Formula; Symmetry; Case; Theory; Remark; ΔHf [eV per atom]
Zr2AuAl2; No. 12; -; r2SCAN+SOC; doubtful: it includes the strain energy of another functional's geometry; -0.64
Ga7N4P3; No. 160; -; r2SCAN+D3(BJ); doubtful: it includes the strain energy of another functional's geometry; -0.35
Hf2ZrTiSe8; No. 10; 2D sheet, number of layers: 1; DFT (r2SCAN); doubtful: it includes the strain energy of another functional's geometry; -1.46
Sc8AlInSe2S4; No. 12; -; DFT (r2SCAN); -; -1.56
Ag3Br4Cl; No. 8; -; hybrid DFT (HSE06); doubtful: it includes the strain energy of another functional's geometry; -0.36
SrNiSi3; No. 107; -; DFT (LDA); doubtful: it includes the strain energy of another functional's geometry; -0.55
Mn4Fe2Pt2PdNi; No. 107; -; DFT (r2SCAN); -; -0.33
ScMn2C2; Fddd; -; r2SCAN+rVV10; -; -0.32